Simulation summary

crystal & system & functional & mean Mn–OAr bond length [Å] & mean manganese–oxygen distance for inner-sphere water ligands [Å] & count of donated hydrogen bonds to outer-sphere water & number of H-bonds accepted by the solute from the outer waters \\
\hline
aqueous [Mn(C6H4O2)2(H2O)]²⁻ & trigonal bipyramidal, sextet, ligand bound by 4 phenolic O; ligand, in any protonation state: catecholate & B3LYP-D4/C-PCM with 12 explicit outer waters & 2.139 & 2.206 & 2 & 9 \\